Simulation summary

* wurtzite gallium mononitride (space group P63mc), complex of a Li dopant on a Ga site and the Be interstitial (Li_Ga–Be_i), charge +1, spin 1/2, about Cs symmetry, nucleus: Ga with 4 N at 1.94 to 1.95 Å, 4.73 Å from the atom with the most spin, mean of 2 alike: hybrid DFT (HSE06) (remark: the isotropic part lacks core polarization) principal ⁶⁹Ga hyperfine value (smallest in size) -1.41 MHz, principal ⁶⁹Ga hyperfine value (middle in size) -7.86 MHz, principal ⁶⁹Ga hyperfine value (largest in size) -8.03 MHz